| crystal | theory | electron barrier from the first layer into the second [eV] | hole barrier from the first layer into the second [eV] | calculated first layer's gap [eV] | calculated second layer's gap [eV] |
|---|---|---|---|---|---|
| InxGa1−xSb (x = 0.0625)/AlxGa1−xSb (x = 0.25) heterojunction, coherently strained to (001)-oriented GaSb | HSE06+SOC | 0.247 | 0.134 | 0.499 | 0.880 |